Simulation summary

At the MACE-MPA-0+D3(BJ) (machine-learned potential) level, Cu2S5Y2Zn [Cm, #8] shows an E_f of -1.15 eV atom⁻¹.

According to MACE-MPA-0 (machine-learned potential), Be2STe [I-42d] (remark: without LO-TO splitting) has a highest optical phonon frequency at Γ of 507 cm^-1.

At the SCAN+rVV10 level, NbSSe5Sn2 [P3m1, #156] (remark: doubtful: it includes the strain energy of another functional's geometry) shows an E_f of -0.52 eV atom⁻¹.

According to LDA, MoNb2S8Ti [Imm2, #44] has a DOS within ~0.4 eV of EF of 0.662 states/eV per atom.

At the HSE06 level, Ag3PSe4 [Pmn21, #31] (remark: doubtful: this method may have relaxed the cell to another structure than the given one) shows a calculated direct gap Eg,dir of 1.359 eV.

At the optB88-vdW level, PSb2Sc4Se [P4/mmm, #123] (remark: doubtful: it includes the strain energy of another functional's geometry) shows an E_f of -1.26 eV atom⁻¹.

At the r²SCAN level, Hf2P2PdRu [P-4m2, #115] shows a calculated band gap of 0.78 eV.

According to PBEsol, CaSe4Sr [C2/m, #12] has a bulk modulus B0 of 48 GPa.